[r2SCAN] antifluorite lithium telluride, (111) slab: valence band maximum below the vacuum level = 4.72 eV
[r2SCAN] alpha-sodium thiophosphate, (101) slab: valence band maximum below the vacuum level = 4.52 eV
[r2SCAN+rVV10] monoclinic yttrium oxyhydroxide, (001) slab: valence band maximum below the vacuum level = 4.88 eV
[r2SCAN] Ca2NdRuO6 (Pc), (010) surface (remark: 4f levels left out): valence band maximum below the vacuum level = 5.38 eV
[r2SCAN] chalcopyrite ZnGeSb2 (I-42d), (110) slab: valence band maximum below the vacuum level = 4.74 eV
[r2SCAN+U] ilmenite-type NiMnO3 (R-3), (0001) surface: valence band maximum below the vacuum level = 5.78 eV
[r2SCAN] anti-Ruddlesden-Popper Sr4Sb2O (I4/mmm), (001) slab: valence band maximum below the vacuum level = 3.46 eV
[r2SCAN] SrZr(BO3)2 (R-3), (01-12) surface: valence band maximum below the vacuum level = 7.50 eV